| Formula | Space group | Theory | Magnetic moment [μ_B/atom] |
|---|---|---|---|
| MnTi(SO4)3 | R3c | r2SCAN+U | 0.00 |
| Bi₂MgY | P4/nmm | r2SCAN+rVV10 | 0.13 |
| PuYAs₂ | R3̄m | DFT-r2SCAN | 0.00 |
| CuEuP₂O₇ | P1̄ | DFT-r2SCAN | 0.55 |
| W₃CuSr₈O₁₈ | P1̄ | r2SCAN+U | 0.03 |
| Pd₃Ni₈Fe | Pm | DFT-r2SCAN | 0.83 |
| Sn₂VZr₈ | Immm | DFT-r2SCAN | 0.06 |
| TiMgCsF₆ | Imma | r2SCAN+U | 0.11 |